Simulation summary

PBEsol + spin-orbit coupling + Landauer transport gives the FCC Cu (111)/C40 TaSi$_{2}$ (0001) heterostructure (listed from the bottom up, matched at 13:4 surface cells, strained by up to 2.4%, each crystal's close-packed rows turned from the last one's by 14°) (remark: the same calculation in r2SCAN missed its lab check on sharp joins of pure metals; an idealized interface) an AR of 3.11 fΩ m², a ⟨R⟩ for electrons impinging from the bottom Cu lead of 81.7 %, an average reflection probability of electrons arriving from the overlying TaSi$_{2}$ of 44.7 % and a Landauer–Büttiker conductance per unit area of 0.2033 ×10¹⁵ S/m².
r2SCAN + Landauer transport predicts that the (22-45)[1-100] symmetric tilt grain boundary of hcp Zr (remark: this method missed its lab check; may depend on the cell's size) has an AR of 3.48 fΩ m², an electron reflection coefficient R (mean) of 64.7 % and a Landauer–Büttiker conductance per unit area of 0.1861 ×10¹⁵ S/m².
LAK + Landauer transport gives the face-centred cubic Cu(111) / S / face-centred cubic Cu(111) stack with S at 7.5 × 10¹⁴ cm⁻² (listed from the bottom up, close-packed rows parallel, the two leads twinned) (remark: the same calculation in r2SCAN missed its lab check on sharp joins of pure metals; an idealized interface; a lower structure may exist) an AR of 0.945 fΩ m², an electron reflection coefficient R (mean) of 51.4 % and a Landauer–Büttiker conductance per unit area of 0.5436 ×10¹⁵ S/m².
LAK + Landauer transport gives the asymmetric 40.5° grain boundary (5 -14 3)/(-5 -13 6) (Σ23) in fluorite CoSi2 (remark: the same calculation in r2SCAN missed its lab check on pure metals' clean boundaries; a lower structure may exist; may depend on the cell's size) an AR of 2.49 fΩ m², a mean electron reflectivity seen from the (5 -14 3) grain of 66.3 %, a mean electron reflectivity seen from the (-5 -13 6) grain of 66.8 % and a Landauer–Büttiker conductance per unit area of 0.2667 ×10¹⁵ S/m².
LAK + Landauer transport gives the Σ3 (110) twist grain boundary in fcc Rh (remark: the same calculation in r2SCAN missed its lab check) an AR of 0.415 fΩ m², an electron reflection coefficient R (mean) of 49.3 % and a Landauer–Büttiker conductance per unit area of 1.188 ×10¹⁵ S/m².
LAK + Landauer transport gives 7 atomic layers of Ta-terminated rocksalt TaN(111) between Os$_{2}$Al$_{3}$-type Ru$_{2}$Al$_{3}$(110) leads (listed from the bottom up, matched at 4:15:4 surface cells, strained by up to 3.2%, each crystal's close-packed rows turned from the last one's by 11° then 11°) (remark: the same calculation in r2SCAN missed its lab check on sharp joins of pure metals; an idealized interface) an AR of 4.84 fΩ m², an electron reflection coefficient R (mean) of 71.1 % and a Landauer–Büttiker conductance per unit area of 0.1470 ×10¹⁵ S/m².
r2SCAN + Landauer transport gives the Σ83 (735)[11-2] symmetric tilt grain boundary in rock-salt TiN (remark: this method missed its lab check on pure metals' clean boundaries; may not be converged) an AR of 1.16 fΩ m², an electron reflection coefficient R (mean) of 60.1 % and a Landauer–Büttiker conductance per unit area of 0.5159 ×10¹⁵ S/m².
LAK + Landauer transport gives the asymmetric 43.2° grain boundary (5 -8 4)/(-10 -2 1) (Σ35) in fluorite PtAl2 (remark: the same calculation in r2SCAN missed its lab check on pure metals' clean boundaries; may depend on the cell's size) an AR of 0.887 fΩ m², a mean electron reflectivity seen from the (5 -8 4) grain of 44.6 %, a mean electron reflectivity seen from the (-10 -2 1) grain of 45.4 % and a Landauer–Büttiker conductance per unit area of 0.5072 ×10¹⁵ S/m².